Calculated properties

r2SCAN+rVV10 predicts that adsorbed PCl3 on a bare monoclinic ZrO2 (-111) surface (coverage 0.75 per nm², intact) (remark: at best metastable, as a reacted form is lower in r2SCAN+rVV10) has a shortest bond from adsorbate Cl to surface Zr of 2.68 Å, a shortest bond from adsorbate P to surface O of 1.70 Å and a largest change in P-Cl bond length on adsorption of 0.254 Å.